First-principles data

- ordered Ga$_{0.5}$Al$_{0.5}$N (space group P3m1, trigonal): r2SCAN meta-GGA (remark: doubtful: it includes the strain energy of another functional's geometry) relative energy vs. the Pm polymorph 5.05 meV per atom
- HgZnTe2 (space group P-4m2): GGA-PBEsol relative energy vs. the Pm polymorph -190.2 meV per atom
- ordered Si$_{0.5}$Sn$_{0.5}$ (space group Pm$\bar{3}$m, cubic): PET-OMat-S (machine-learned potential) relative energy vs. the Pm polymorph 318.2 meV per atom
- 2H-Si$_{0.5}$Ge$_{0.5}$: GGA-PBE (remark: doubtful: it includes the strain energy of another functional's geometry) relative energy vs. the Pm polymorph 21.31 meV per atom
- ordered In$_{0.75}$Ga$_{0.25}$N (space group P6$_{3}$mc, hexagonal): SCAN (remark: doubtful: it includes the strain energy of another functional's geometry) relative energy vs. the Pm polymorph -18.53 meV per atom
- CuMgO2 (space group R-3m, No. 166): MACE-MPA-0 (machine-learned potential) relative energy vs. the Pm polymorph -16.03 meV per atom
- CdZnS2 (space group P3m1): GGA-PBEsol relative energy vs. the Pm polymorph 4.31 meV per atom
- ordered Mg$_{0.5}$Zn$_{0.5}$O (space group R$\bar{3}$m, rhombohedral): PET-MAD-S 1.6 (machine-learned potential) relative energy vs. the Pm polymorph -5.73 meV per atom